Calculated properties

## EtOH on the clean TaC(100) surface, adsorbed without dissociation, 0.78/nm²
r2SCAN+rVV10 results
shortest adsorbate–surface O–Ta distance: 2.29 Å
largest adsorption-induced change in C-O bond length: 0.022 Å